When a neutral missing aluminum atom (VAl) (site 5 of 5) in monoclinic Al5As2Sb3 (space group #8) (70 atoms per supercell, pure elements as reference) is calculated with MACE-MPA-0 (machine-learned potential), the formation energy E_f is 1.9 eV.
We ran DFT (PBEsol) on a neutral interstitial hydrogen atom (H_i) in tetragonal ScIrAu2 (space group #123) (32 atoms per supercell, pure elements as reference) and found that its formation energy E_f is 0.7 eV.
We ran DFT (PBEsol) on a neutral vanadium-on-magnesium antisite (site 2 of 3) in tetragonal CaMg6VO8 (space group #123) (32 atoms per supercell, pure elements as reference) and found that its formation energy E_f is 2.5 eV.
When a neutral Mg vacancy in SrMg4Ge3 (space group P4/mmm) (32-atom cell, from the pure elements) is calculated with DFT (r2SCAN), the formation energy E_f is 1.2 eV.
When a neutral O vacancy (site 1 of 6) in CuZn2WO6 (space group P1) (30-atom cell, from the pure elements) is calculated with hybrid DFT (HSE06) (remark: doubtful: it includes the strain energy of another functional's geometry), the formation energy E_f is 4.2 eV.
When a neutral missing silicon atom (VSi) (next to 2 Si and 2 Sn) in tetragonal Sn3Si5 (space group #115) (supercell of 32 atoms, under tin-rich conditions) is calculated with DFT (r2SCAN) (remark: doubtful: it includes the strain energy of another functional's geometry), the formation energy E_f is 2.7 eV.
When a neutral missing sulfur atom (VS) (site 6 of 7) in trigonal Mo4S7Te (space group #156) (36 atoms per supercell, pure elements as reference) is calculated with r2SCAN+D3(BJ), the formation energy E_f is 3.5 eV.
When a neutral missing silicon atom (VSi) (site 1 of 2) in hexagonal magnesium silicide (Mg2Si) (space group #189) (supercell of 54 atoms, under magnesium-rich conditions) is calculated with MS-PBEl (remark: doubtful: it includes the strain energy of another functional's geometry), the formation energy E_f is 1.0 eV.
We ran DFT (PBEsol) on a neutral niobium-on-molybdenum antisite (Nb_Mo) in tetragonal NbV2Mo (space group #123) (32 atoms per supercell, pure elements as reference) and found that its formation energy E_f is 0.4 eV.
When a neutral ruthenium-on-molybdenum antisite (RuMo) in orthorhombic WMoRuIr (space group #47) (32 atoms per supercell, pure elements as reference) is calculated with r2SCAN+SOC (remark: doubtful: it includes the strain energy of another functional's geometry), the formation energy E_f is 0.0 eV.
We ran r2SCAN+rVV10 on a neutral missing gallium atom (VGa) (site 3 of 8) in monoclinic Ga8P7As (space group #8) (32 atoms per supercell, pure elements as reference) and found that its formation energy E_f is 4.7 eV.
We ran DFT (r2SCAN) on a neutral manganese-on-scandium antisite (MnSc) in spinel Sc2MnS4 (28 atoms per supercell, pure elements as reference) (remark: not the ground state) and found that its formation energy E_f is 3.7 eV.